Computed values

Q: What does PBE give for C substituting for As (site 2 of 5) in In3Ga3PAs5 in #156 (6.67% C doping) (remark: doubtful)?
A: The net μ_spin per cell is 0.087 μ_B and the maximum spin magnetic moment on a single atom is 0.008 μ_B.

Task: estimate the LDA result for the (001) surface of rock-salt TiC in Fm-3m (17.2 Å film) (remark: doubtful: it includes the strain energy of another functional's geometry).
Answer: E_surf 2.1 J/m2
As measured, TiC (Fm-3m) has a mean surface energy of 1.19 J/m² (face).

Task: estimate the LDA result for neutral interstitial H in monoclinic NaOH (24-atom simulation cell) (remark: doubtful).
Answer: net μ_spin per cell 0.000 μ_B and maximum spin magnetic moment on a single atom 0.000 μ_B

Q: What does r2SCAN give for In2GaSn3 in #119?
A: The near-Fermi-level density of states (DOS, window half-width ≈ 0.4 eV) is 0.526 states/eV per atom.

Task: estimate the PBEsol result for a neutral O vacancy (site 3 of 3) in CSi2O6 in C2 (36-atom cell).
Answer: maximum host-atom displacement 0.607 Å

Q: What does PBE give for the (100) surface of LaCoSi in P4/nmm (8.1 Å film)?
A: The E_surf is 1.1 J/m2.

Task: estimate the PBEsol+D3(BJ) result for In2SiGeO7 in #8 (remark: doubtful: it includes the strain energy of another functional's geometry).
Answer: E_mix (ref. In2Ge2O7 and In2Si2O7, both C2/m) 2.706 meV per atom

Q: What does r2SCAN give for a neutral Ge-on-Nb antisite in NbGe3 in Pm-3n (32-atom cell)?
A: The average outward movement of the atoms coordinating the defect site is 0.117 Å and the maximum host-atom displacement is 0.118 Å.